First-principles data

formula	system	theory	remark	E°_red (vs. SHE) [V]
aqueous half-reaction [Fe(C6H5N3)(H2O)5]³⁺ + e⁻ ⇌ [Fe(C6H5N3)(H2O)5]²⁺	ligand, in any protonation state: benzotriazole	ωB97M-V/SMD//B3LYP-D4 with 12 explicit outer waters	the method's mean absolute error on like measurements is 0.19 V	1.07
aqueous half-reaction [Co(C6H5O7)(H2O)3] + e⁻ ⇌ [Co(C6H5O7)(H2O)3]⁻	ligand, in any protonation state: citrate	PBE0-D3(BJ)/SMD//B3LYP-D4 with no outer waters and a literature proton hydration energy	the same calculation in ωB97M-V/SMD missed its lab check; the method's mean absolute error on like measurements is 0.38 V	1.38
the aqueous half-reaction [VOF4(OH)]²⁻ + H⁺ + e⁻ ⇌ [VOF4(H2O)]²⁻	-	r2SCAN-D4/SMD//B3LYP-D4 with 12 explicit outer waters	the method's mean absolute error on like measurements is 0.30 V	0.85
the aqueous half-reaction [SnF2(OH)4]²⁻ + 2 H⁺ + 2 e⁻ ⇌ [SnF2(OH)2]²⁻ + 2 H2O	-	PBE0-D3(BJ)/SMD//B3LYP-D4 with no outer waters	the same calculation in ωB97M-V/SMD missed its lab check; the method's mean absolute error on like measurements is 0.38 V	-0.02
aqueous half-reaction [Cu(NH3)3(H2O)2]²⁺ + e⁻ ⇌ [Cu(NH3)3(H2O)]⁺ + H2O	-	r2SCAN-D4/SMD//B3LYP-D4 with 12 explicit outer waters	the method's mean absolute error on like measurements is 0.30 V	-0.20
aqueous half-reaction [PtCl3(OH)(H2O)2] + 2 e⁻ ⇌ [PtCl3(OH)]²⁻ + 2 H2O	-	DLPNO-CCSD(T)/CBS//B3LYP-D4 plus ωB97M-V/SMD solvation with no outer waters and a literature proton hydration energy	the same calculation in ωB97M-V/SMD missed its lab check; the method's mean absolute error on like measurements is 0.29 V	0.86
aqueous half-reaction [SnF3(OH)3]²⁻ + 2 H⁺ + 2 e⁻ ⇌ [SnF3(OH)]²⁻ + 2 H2O	-	ωB97M-V/SMD//B3LYP-D4 with no outer waters	this method missed its lab check; the method's mean absolute error on like measurements is 0.49 V	-0.08
aqueous half-reaction [Cu(NH3)2(H2O)4]²⁺ + e⁻ ⇌ [Cu(NH3)2]⁺ + 4 H2O	-	ωB97M-V/SMD//B3LYP-D4 with no outer waters and a literature proton hydration energy	this method missed its lab check; the method's mean absolute error on like measurements is 0.49 V	0.87